Computed values

Calculations on CuO8P2Sr2 (space group C2/m, #12) with r²SCAN yield an elastic constant (C11) of 134 GPa, an elastic constant (C12) of 50.5 GPa, an elastic constant (C13) of 41.9 GPa, an elastic constant (C22) of 198 GPa, an elastic constant (C23) of 28.8 GPa and an elastic constant (C33) of 110 GPa.
Calculations on Pd5Pt2Ag2 (space group P-1) with r²SCAN yield an elastic constant (C44) of 43.4 GPa, an elastic constant (C55) of 40.5 GPa, an elastic constant (C66) of 68.9 GPa, an elastic constant (C14) of 0.6 GPa, an elastic constant (C15) of 21.7 GPa and an elastic constant (C16) of 0.4 GPa.